Calculated properties

| crystal | system | functional | remark | stable charge state throughout the Si band gap [e] |
|---|---|---|---|---|
| SiO2 on Si(001), model 3 | Si dangling bond (backed by three Si, a model of the Pb1 centre) with added H near the interface, 1.1 Å deep in Si, measured from interface 1 | HSE06 | one site in one model; shallow levels aren't counted; a lower structure may be missing | 0.00 |